Task: estimate the DFT (r2SCAN) result for a neutral tungsten vacancy defect (Vac_W) in monoclinic TaW2Si6 (tantalum tungsten silicide) in C2/m, No. 12 (27 atoms per supercell).
Answer: density of states within about 0.4 eV of the Fermi level 0.244 states/eV per atom

Task: estimate the DFT (r2SCAN) result for niobium at the molybdenum position (Nb_Mo) in orthorhombic ordered W0.5Mo0.5N in Pmc21, No. 26 (on 1 of 8 sublattice sites).
Answer: density of states within about 0.4 eV of the Fermi level 0.364 states/eV per atom